Within r2SCAN shifted to the HSE06 gap, Sr2LuReO6 (space group P21/c) is found to have a static refractive index n(0) of 2.61, a high-frequency dielectric constant of 6.81, a n(589 nm) of 1.07, a Δn (long-wavelength limit) of 0.716, a Δn at 589 nm of 2.611 and a direct absorption edge (α = 1 μm⁻¹) of 1.47 eV.
Within r2SCAN meta-GGA, Au4In2SnSb (space group Fmmm) is found to have a Sb 5p orbital occupancy per atom of 3.3 and an occupied Sb 5p band center relative to the Fermi level of -3.44 eV.
Within r2SCAN meta-GGA, LaSc2In2 (space group P4/mbm) is found to have a V/N of 25.4 A^3/atom.
Sc2MgPt4Ga (space group P4/mmm) was studied in r2SCAN meta-GGA, where its E_form equals -1.08 eV/atom.
Within r2SCAN meta-GGA, Chevrel MgMo6S8 is found to have a Re ε_r at 633 nm wavelength of 19 and an imaginary part of the dielectric constant at a wavelength of 633 nm of 15.
α-PbF2 (space group Pnma) was studied in r2SCAN meta-GGA, where its mean net atomic charge of Pb from Bader analysis equals 1.61 e and its mean net atomic charge of F from Bader analysis equals -0.80 e.
Within r2SCAN+rVV10, Ra4PbTe5 (space group I4/mmm) is found to have an E_form of -1.65 eV/atom.
Within r2SCAN+rVV10, RaRuCl6 (space group C2/c) is found to have an average Bader volume of Ra of 28.9 Å^3, an average Bader volume of Ru of 12.5 Å^3 and an average Bader volume of Cl of 29.7 Å^3.